Computed values

## IrLaGe (space group P6_3/mmc, No. 194), neutral Ir on the Ge site (IrGe), periodic cell with 24 atoms
r2SCAN results
mean outward displacement of first-shell atoms from the defect site: 0.045 Å
maximum host-atom displacement: 0.045 Å

## NaBa2Ta3O9 (space group P-3m1), neutral Ba vacancy, 30-atom cell
r2SCAN results
mean outward displacement of first-shell atoms from the defect site: 0.019 Å
maximum host-atom displacement: 0.248 Å

## VMo2TaS8 (space group P3m1), neutral S vacancy (site 6 of 8), 36-atom cell
r2SCAN+D3(BJ) results
mean outward displacement of first-shell atoms from the defect site: 0.044 Å
maximum host-atom displacement: 0.047 Å

## GaAgAu2Ba (space group I-4m2, No. 119), neutral Ga vacancy (VGa), periodic cell with 25 atoms
r2SCAN results
mean outward displacement of first-shell atoms from the defect site: 0.314 Å
maximum host-atom displacement: 0.343 Å

## ReMoNb2Se8 (space group Pmm2, No. 25), neutral Re on the Nb site (ReNb) (site 2 of 2), periodic cell with 24 atoms
r2SCAN+rVV10 results
mean outward displacement of first-shell atoms from the defect site: -0.054 Å
maximum host-atom displacement: 0.085 Å

## ZnHg3Se2Te2 (space group R3m, No. 160), neutral Zn vacancy (VZn), periodic cell with 32 atoms
r2SCAN results
mean outward displacement of first-shell atoms from the defect site: -0.040 Å
maximum host-atom displacement: 0.398 Å

## Au4NiMg2 (space group I4/mmm, No. 139), neutral Ni vacancy (VNi), periodic cell with 28 atoms
r2SCAN results
mean outward displacement of first-shell atoms from the defect site: -0.003 Å
maximum host-atom displacement: 0.069 Å

## Pd9Fe2Nb (space group P4/mmm, No. 123), neutral Fe on the Pd site (FePd) (site 2 of 4), periodic cell with 48 atoms
PBEsol results
remark: not the ground state
mean outward displacement of first-shell atoms from the defect site: -0.038 Å
maximum host-atom displacement: 0.051 Å